Calculated properties

1. hexagonal ordered Si0.5Ge0.5 [P63/mmc, no. 194]: PBE cell volume per atom 18.3 Å3/atom
2. cubic W3Al [Pm-3n, no. 223]: PBE cell volume per atom 15.7 Å3/atom